Calculated properties

Q: What does r2SCAN+rVV10 give for In₀.₃₉Sn₀.₃₅Ga₀.₂₆O₁.₆₇₅ glass (remark: a learned potential made the glass)?
A: The dens. is 6.452 g/cm3, the Young's modulus (Y) is 118.203 GPa, the average cation CN is 5.505, the average bond length d_avg is 2.067 Å and the per-atom formation energy is -1.826 eV per atom.

Task: estimate the r2SCAN+rVV10 result for Zn₀.₄₈Sn₀.₃₂Si₀.₂O₁.₅₂ glass (remark: a learned potential made the glass).
Answer: dens. 5.347 g/cm3, Young's modulus (Y) 104.235 GPa, average cation CN 4.762, average bond length d_avg 1.962 Å and per-atom formation energy -1.967 eV per atom